{"formula": "amorphous In-Ga-Zn-O (In:Ga:Zn = 1:2:1)", "case": "O atom (bonded to 1 In, 1 Ga and 1 Zn; 3.60 Å from the defect) at an O vacancy (charge 0; the missing O was bonded to 1 In, 1 Ga and 1 Zn; nearest metals Ga at 1.7 Å, In at 1.8 Å, Zn at 1.9 Å, Ga at 3.7 Å and In at 4.0 Å)", "xc": "DFT (r2SCAN)", "remark": "not checked against measurements; a learned potential made the glass; with the core hole its sign may differ", "initial-state contribution to the O 1s binding energy shift from the average over O atoms in the defect-free film [eV]": -0.35, "O 1s BE shift (initial state only, same atom, defective minus pristine) [eV]": -0.02}
{"formula": "amorphous indium gallium oxide with an atomic In:Ga ratio of 2:1", "case": "O atom (bonded to 3 In; 2.62 Å from the defect) at an O vacancy with one H 4.3 Å away (charge -1; as H on metal; the missing O was bonded to 2 In and 1 Ga; the metals nearest to the vacant site are In at 1.8 Å, In at 2.0 Å, In at 2.2 Å, In at 2.3 Å and In at 3.8 Å)", "xc": "DFT (r2SCAN)", "remark": "not checked against measurements; a learned potential made the glass; it may ionize in a larger cell; metals trap two of the electrons, and in HSE06 such forms are almost never as stable as charge +1; without the cell's charged background, about 0.2 eV higher per unit of positive charge; with the core hole its sign may differ", "initial-state contribution to the O 1s binding energy shift from the average over O atoms in the defect-free film [eV]": 0.17, "O 1s BE shift (initial state only, same atom, defective minus pristine) [eV]": 0.29}
{"formula": "amorphous In-Zn oxide (In:Zn = 2:1)", "case": "O atom (bonded to 2 In and 2 Zn; 3.35 Å from the defect) at an O vacancy with one H 3.7 Å away (charge -1; as H on metal; the missing O was bonded to 1 In and 2 Zn; the metals nearest to the vacant site are Zn at 1.7 Å, In at 1.8 Å, Zn at 1.8 Å, Zn at 3.0 Å and In at 3.4 Å)", "xc": "DFT (r2SCAN)", "remark": "not checked against measurements; a learned potential made the glass; it may ionize in a larger cell; metals trap two of the electrons, and in HSE06 such forms are almost never as stable as charge +1; without the cell's charged background, about 0.2 eV higher per unit of positive charge; with the core hole its sign may differ", "initial-state contribution to the O 1s binding energy shift from the average over O atoms in the defect-free film [eV]": -0.03, "O 1s BE shift (initial state only, same atom, defective minus pristine) [eV]": -0.06}
{"formula": "amorphous In-Ga oxide (In:Ga = 1:1)", "case": "O atom (neighbours Ga at 2.01 Å (which has 4 O), In at 2.17 Å (5 O), In at 2.19 Å (6 O), In at 2.22 Å (5 O); 1.63 Å from the defect) at an O vacancy (charge +2; the missing O was bonded to 4 In; nearest metals In at 2.1 Å, In at 2.2 Å, In at 2.2 Å, In at 2.2 Å and Ga at 3.4 Å)", "xc": "DFT (r2SCAN)", "remark": "not checked against measurements; a learned potential made the glass; without the cell's charged background, about 0.2 eV higher per unit of positive charge; with the core hole its sign may differ", "initial-state contribution to the O 1s binding energy shift from the average over O atoms in the defect-free film [eV]": 0.80, "O 1s BE shift (initial state only, same atom, defective minus pristine) [eV]": 0.97}
{"formula": "amorphous indium zinc oxide with an atomic In:Zn ratio of 1:5", "case": "O atom (bonded to 3 In and 1 Zn; 3.24 Å from the defect) at interstitial H (charge +1; as a hydroxyl; nearest metals Zn at 2.4 Å, Zn at 2.4 Å, Zn at 2.6 Å, Zn at 2.6 Å and In at 2.7 Å)", "xc": "DFT (r2SCAN)", "remark": "not checked against measurements; a learned potential made the glass; without the cell's charged background, about 0.2 eV higher per unit of positive charge; with the core hole its sign may differ", "initial-state contribution to the O 1s binding energy shift from the average over O atoms in the defect-free film [eV]": 0.17, "O 1s BE shift (initial state only, same atom, defective minus pristine) [eV]": 0.06}
{"formula": "amorphous indium zinc oxide with an atomic In:Zn ratio of 1:2", "case": "O atom (bonded to 4 Zn; 3.75 Å from the defect) at an O vacancy holding one H (charge +1; as H on metal; the missing O was bonded to 1 In and 3 Zn; nearest metals Zn at 1.7 Å, In at 1.9 Å, Zn at 2.2 Å, Zn at 2.7 Å and In at 3.3 Å)", "xc": "DFT (r2SCAN)", "remark": "not checked against measurements; a learned potential made the glass; without the cell's charged background, about 0.2 eV higher per unit of positive charge; with the core hole its sign may differ", "initial-state contribution to the O 1s binding energy shift from the average over O atoms in the defect-free film [eV]": -0.23, "O 1s BE shift (initial state only, same atom, defective minus pristine) [eV]": 0.03}
{"formula": "amorphous In-Ga-Zn-O (In:Ga:Zn = 1:4:1)", "case": "O vacancy (charge 0)", "xc": "DFT (r2SCAN)", "remark": "not checked against measurements; a learned potential made the glass; with the core hole its sign may differ; some sites may ionize in a larger cell; some sites include a lasting rearrangement of the glass", "initial-state O 1s binding energy shift (averaged over O atoms within 4 Å of the defect, relative to the same atoms in the defect-free structure, mean of 32 sites) [eV]": 0.03, "initial-state O 1s BE shift (avg. over O within 4 Å of the defect vs. same atoms without it, min. of 32 sites) [eV]": -0.15, "initial-state O 1s ⟨EB(with defect) − EB(without defect)⟩ over the same O atoms within 4 Å of the defect (maximum of 32 sites) [eV]": 0.45, "1σ of the initial-state O 1s ΔBE across 32 sites (mean over O within 4 Å of the defect, vs. the same atoms without the defect) [eV]": 0.11}
{"formula": "amorphous indium zinc oxide with an atomic In:Zn ratio of 1:1", "case": "O atom (bonded to 3 In and 1 Zn; 3.65 Å from the defect) at interstitial H (charge -1; as a hydroxyl; nearest metals In at 2.5 Å, In at 2.7 Å, In at 2.8 Å, In at 2.8 Å and In at 3.1 Å)", "xc": "DFT (r2SCAN)", "remark": "not checked against measurements; a learned potential made the glass; it may ionize in a larger cell; metals trap two of the electrons, and in HSE06 such forms are almost never as stable as charge +1; without the cell's charged background, about 0.2 eV higher per unit of positive charge; with the core hole its sign may differ", "initial-state contribution to the O 1s binding energy shift from the average over O atoms in the defect-free film [eV]": 0.03, "O 1s BE shift (initial state only, same atom, defective minus pristine) [eV]": -0.03}
{"formula": "amorphous In-Ga-Zn-O (In:Ga:Zn = 10:1:1)", "case": "O atom (bonded to 3 In and 1 Zn; 2.99 Å from the defect) at an O vacancy with one H 2.7 Å away (charge -1; as H on metal; the missing O was bonded to 3 In; the metals nearest to the vacant site are Ga at 1.6 Å, In at 2.1 Å, In at 2.1 Å, In at 2.2 Å and In at 3.9 Å)", "xc": "DFT (r2SCAN)", "remark": "not checked against measurements; a learned potential made the glass; it may ionize in a larger cell; metals trap two of the electrons, and in HSE06 such forms are almost never as stable as charge +1; without the cell's charged background, about 0.2 eV higher per unit of positive charge; with the core hole its sign may differ", "initial-state contribution to the O 1s binding energy shift from the average over O atoms in the defect-free film [eV]": 0.11, "O 1s BE shift (initial state only, same atom, defective minus pristine) [eV]": 0.11}
{"formula": "amorphous In-Ga-Zn-O (In:Ga:Zn = 3:2:1)", "case": "O atom (bonded to 2 In and 1 Ga; 3.36 Å from the defect) at an O vacancy holding one H (charge +1; as H on metal; the missing O was bonded to 3 In; nearest metals In at 2.0 Å, In at 2.5 Å, In at 3.2 Å, In at 3.3 Å and Ga at 3.5 Å)", "xc": "DFT (r2SCAN)", "remark": "not checked against measurements; a learned potential made the glass; without the cell's charged background, about 0.2 eV higher per unit of positive charge; with the core hole its sign may differ", "initial-state contribution to the O 1s binding energy shift from the average over O atoms in the defect-free film [eV]": 0.03, "O 1s BE shift (initial state only, same atom, defective minus pristine) [eV]": -0.01}
{"formula": "amorphous gallium zinc oxide with an atomic Ga:Zn ratio of 1:1", "case": "O atom (bonded to 2 Ga and 1 Zn; 3.35 Å from the defect) at an O vacancy (charge 0; the missing O was bonded to 1 Ga and 3 Zn; nearest metals Zn at 1.5 Å, Zn at 1.6 Å, Zn at 1.9 Å, Ga at 1.9 Å and Zn at 3.7 Å)", "xc": "DFT (r2SCAN)", "remark": "not checked against measurements; a learned potential made the glass; with the core hole its sign may differ", "initial-state contribution to the O 1s binding energy shift from the average over O atoms in the defect-free film [eV]": 0.46, "O 1s BE shift (initial state only, same atom, defective minus pristine) [eV]": 0.12}
{"formula": "amorphous indium gallium oxide with an atomic In:Ga ratio of 1:5", "case": "O atom (bonded to 3 Ga; 3.12 Å from the defect) at interstitial H (charge -1; as H on metal; nearest metals Ga at 1.7 Å, Ga at 1.8 Å, Ga at 2.7 Å, Ga at 3.2 Å and Ga at 3.2 Å)", "xc": "DFT (r2SCAN)", "remark": "not checked against measurements; a learned potential made the glass; usually not the lowest form at this charge; without the cell's charged background, about 0.2 eV higher per unit of positive charge; with the core hole its sign may differ", "initial-state contribution to the O 1s binding energy shift from the average over O atoms in the defect-free film [eV]": -0.15, "O 1s BE shift (initial state only, same atom, defective minus pristine) [eV]": 0.07}
{"formula": "glassy Ga₂O₃", "case": "O atom (bonded to 3 Ga; 3.28 Å from the defect) at an O vacancy (charge +2; the missing O was bonded to 4 Ga; nearest metals Ga at 2.1 Å, Ga at 2.2 Å, Ga at 2.3 Å, Ga at 2.5 Å and Ga at 3.4 Å)", "xc": "DFT (r2SCAN)", "remark": "not checked against measurements; a learned potential made the glass; without the cell's charged background, about 0.2 eV higher per unit of positive charge; with the core hole its sign may differ", "initial-state contribution to the O 1s binding energy shift from the average over O atoms in the defect-free film [eV]": 0.34, "O 1s BE shift (initial state only, same atom, defective minus pristine) [eV]": 0.35}
{"formula": "amorphous In-Ga-Zn oxide (In:Ga:Zn = 1:3:2)", "case": "O atom (bonded to 2 Ga and 1 Zn; 3.28 Å from the defect) at an O vacancy with one H 2.6 Å away (charge -1; as H on metal; the missing O was bonded to 1 Ga and 3 Zn; the metals nearest to the vacant site are Ga at 1.5 Å, Zn at 1.7 Å, Zn at 1.8 Å, Zn at 3.0 Å and Ga at 3.3 Å)", "xc": "DFT (r2SCAN)", "remark": "not checked against measurements; a learned potential made the glass; metals trap two of the electrons, and in HSE06 such forms are almost never as stable as charge +1; without the cell's charged background, about 0.2 eV higher per unit of positive charge; with the core hole its sign may differ", "initial-state contribution to the O 1s binding energy shift from the average over O atoms in the defect-free film [eV]": 0.04, "O 1s BE shift (initial state only, same atom, defective minus pristine) [eV]": -0.18}